crystal; system; theory; A_iso(¹³C) [MHz]; dipolar ¹³C hyperfine coupling constant T (A∥ = a_iso + 2T) [MHz]; integrated spin magnetization in the atom's Voronoi volume [electrons]
4H-silicon carbide; complex formed by interstitial nitrogen and a substitutional phosphorus impurity at the silicon site, 4H polytype, charge +1, spin 1/2, on the quasi-cubic site of Si, about C1 symmetry, nucleus: C with 1 N at 1.36 Å, 1 P at 1.73 Å and 1 Si at 1.82 Å, with the most spin; PBEsol on HSE06 geometries; 49.1; 58.1; 0.586